First-principles data

crystal & symmetry & case & functional & remark & result & measured \\
\hline
CdZnS2 & P3m1 & (11-20) surface, 7.9 Å film & MS2 & - & electron affinity (EA) 3.8 eV & - \\
SnCu$_{3}$ & P6$_{3}$/mmc, No. 194 & neutral V$_\text{Cu}$ defect, 24-atom supercell & GGA-PBE & - & DOS near E$_{F}$ (about ±0.4 eV) 0.286 states/eV per atom & - \\
Al2AsP & P3m1 & Zn substituting for Al (site 5 of 6), 1 in 18 & LDA & - & computed maximum bandgap in the neighbourhood of the Fermi energy 0.821 eV; computed energy gap between occupied and unoccupied states 0.000 eV & - \\
alumina (Al$_{2}$O$_{3}$) & R$\bar{3}$, No. 148 & (11$\bar{2}$0) facet, 4.8 Å thick & GGA-PBE & - & computed energy band gap 3.4 eV & bulk Al2O3 (phase not stated): band gap 8.8 eV (direct) \\
HfSeTe & P3m1, No. 156 & two-dimensional structure, 3L & r²SCAN & - & DOS near E$_{F}$ (about ±0.2 eV) 0.138 states/eV per atom & - \\
BaPtSi3 & I4mm & (100) surface, 8.8 Å film & r2SCAN+rVV10 & doubtful & DOS near E$_{F}$ (about ±0.2 eV) 0.363 states/eV per atom & - \\
Ag3As & P63/mmc & (0001) surface, 7.2 Å film & PET-OMat-S (machine-learned potential) & - & specific surface energy 0.6 J/m² & - \\
Ni3Sn3Bi & Cm & (010) surface, 4.1 Å film & r²SCAN & - & DOS near E$_{F}$ (about ±0.2 eV) 0.653 states/eV per atom & - \\
face-centered cubic platinum & - & neutral H$_\text{i}$ defect, 27-atom host supercell, chemical potentials taken from the elemental phases & rev-vdW-DF2 & doubtful: it includes the strain energy of another functional's geometry & defect formation energy 0.8 eV & - \\
Bi$_{2}$MnTe$_{4}$ & R$\bar{3}$m, No. 166 & neutral V$_\text{Mn}$ defect, 28-atom supercell & PBE+D3(BJ) & doubtful: the moment doesn't fit the electron count, so bands are partly filled on this k-mesh & total spin moment m$_{s}$ of the cell 13.22 Bohr magnetons; maximum local spin moment 3.967 Bohr magnetons & - \\
CdB2H8 & P42nm & - & GGA-PBEsol & - & E$_{form}$ 0.0 eV per atom & - \\
Al$_{5}$P$_{4}$Sb & Imm2, No. 44 & - & GGA-PBEsol & - & computed energy band gap 0.5 eV & - \\
Mo$_{2}$Nb & P$\bar{3}$m1, No. 164 & - & LDA & - & DOS near E$_{F}$ (about ±0.4 eV) 0.575 states/eV per atom & - \\
IGZO (InGaZnO$_{4}$) & R3m, No. 160 & - & LDA & - & average volume per atom 11 Å^3/atom & - \\
Ag$_{2}$Sc & - & (100)-oriented film, ~7 Å thick, outermost Ag replaced by Au & GGA-PBE & - & electron work function 3.8 eV & - \\
TaV2Co6Ni3 & R-3m & - & r²SCAN & doubtful & E$_{form}$ -0.1 eV per atom & - \\
Al2NP & P3m1 & (11-20) surface, 15.7 Å film & r2SCAN+D4 & - & valence band maximum below the vacuum level 5.1 eV & - \\
indium monosulfide (InS) & - & two-dimensional structure & GGA-PBEsol & - & unit-cell parameter a 3.842 angstrom; average nearest-neighbor distance 2.517 angstrom; thickness between the outermost atoms 5.157 angstrom; average bond length from In to its 4 closest atoms 2.582 angstrom & - \\
Al$_{2}$In$_{3}$ScY$_{2}$N$_{8}$ & Pm, No. 6 & - & PET-MAD-S 1.6 (machine-learned potential) & - & average volume per atom 12 Å^3/atom & - \\
Mo$_{2}$WNbS$_{8}$ & Pm, No. 6 & two-dimensional structure, layer count 1 & r²SCAN & - & electron work function 6.0 eV & - \\
tetragonal tungsten disilicide & - & - & AM05 & doubtful: it includes the strain energy of another functional's geometry & E$_{form}$ -0.5 eV per atom & formation enthalpy -94.1 kJ/mol (298 K) \\
CdHgTe2 & P3m1 & - & GGA-PBEsol & - & unit-cell parameter a 4.596 angstrom; c-axis lattice parameter 7.533 angstrom; volumetric mass density 6.846 g/cm3; average nearest-neighbor distance 2.816 angstrom; shortest nearest-neighbor distance 2.813 angstrom & - \\
InSbSe2Te & - & Sn substituting for Sb in a sheet, 14.3% Sn & PBE+D3 & doubtful & total spin moment m$_{s}$ of the cell 0.449 Bohr magnetons; maximum local spin moment 0.033 Bohr magnetons & - \\
InSbSe$_{3}$ & R3m, No. 160 & two-dimensional structure, layer count 1 & MACE-MPA-0+D3(BJ) (machine-learned potential) & - & E$_{form}$ -0.4 eV per atom & - \\
AlGa$_{2}$In$_{2}$SbAs$_{4}$ & Cm, No. 8 & - & MACE-MPA-0 (machine-learned potential) & - & isotropic shear modulus μ (Hill approximation) 25.43 GPa; polycrystalline Young's modulus (Hill) 66.07 GPa; highest zone-center phonon frequency of the computed cell 326.1 cm^-1; energy of mixing ΔE$_{mix}$ (reference states: In$_{2}$Ga$_{2}$AlSb$_{5}$ and In$_{2}$Ga$_{2}$AlAs$_{5}$, both in space group Cm) 9.085 meV/atom; polycrystalline Poisson's ratio ν (Hill average) 0.299; Vickers hardness predicted by an empirical model 3.840 GPa & - \\
Al5PAs4 & Cm & neutral Al vacancy (site 3 of 5), 30-atom cell & GGA-PBE & - & average nearest-neighbor outward relaxation at the defect site -0.171 angstrom; largest displacement of a host atom 0.178 angstrom & - \\
magnesium metagermanate ilmenite & - & Ag$_\text{Mg}$ defect, 1-in-8 replacement & GGA-PBE & - & substitutional energy 6.7 eV & - \\
Al$_{3}$Ga$_{2}$As$_{3}$Sb$_{2}$ & Cm, No. 8 & - & GGA-PBE & - & frequency of the lowest Γ-point optical mode (negative values denote imaginary frequencies) 55.85 cm^-1 & - \\
KNa3Au8 & P3m1 & - & PET-MAD-S 1.6 (machine-learned potential) & - & E$_{form}$ -0.3 eV per atom & - \\
Al$_{2}$W$_{3}$Ti$_{3}$C$_{4}$ & P$\bar{3}$m1, No. 164 & Fe$_\text{Al}$ defect, doped with 16.7% iron & r²SCAN & - & DOS near E$_{F}$ (about ±0.4 eV) 0.337 states/eV per atom; spin polarization near the Fermi level -5.07 %; total spin moment m$_{s}$ of the cell 3.517 Bohr magnetons; maximum local spin moment 3.104 Bohr magnetons & - \\
NiPt$_{2}$Co & Pmmm, No. 47 & - & MACE-MPA-0 (machine-learned potential) & - & bulk modulus B$_{0}$ 230 GPa & - \\
MoVS4 & P-6m2 & Sb substituting for V, 1 in 4 & r2SCAN+D3(BJ) & - & unit-cell parameter a 3.234 angstrom; c-axis lattice parameter 12.14 angstrom; average of the 6 shortest interatomic distances from the doping site 2.504 angstrom; relative change in mean atomic volume 3.903 % & - \\